Computed values

Formula; Case; Functional; Remark; C_Q(¹⁷O) [MHz]
a-In–Ga–Zn–O with cation ratio In:Ga:Zn = 1:1:4; "O atom (bonded to 1 Ga and 2 Zn; 3.31 Å from the defect) at interstitial H (charge -1; as H on metal; nearest metals Zn at 1.6 Å, Zn at 2.0 Å, Zn at 2.5 Å, Zn at 2.7 Å and Zn at 3.1 Å)"; HSE06 on r2SCAN geometries; "such values missed their lab check; a learned potential made the glass; usually not the lowest form at this charge"; 4.58
amorphous InGaZnO4 of low density (4.75 g/cm³); "O atom (bonded to 1 In and 3 Ga; 3.41 Å from the defect) at an O vacancy holding one H (charge -1; as H on metal; the missing O was bonded to 1 In, 1 Ga and 2 Zn; nearest metals Zn at 1.7 Å, Ga at 2.0 Å, Zn at 2.3 Å, In at 2.5 Å and Zn at 3.2 Å)"; HSE06 on r2SCAN geometries; "such values missed their lab check; a learned potential made the glass; it may ionize in a larger cell; metals trap two of the electrons, and in HSE06 such forms are almost never as stable as charge +1; the sign means little, as η is near 1"; 3.27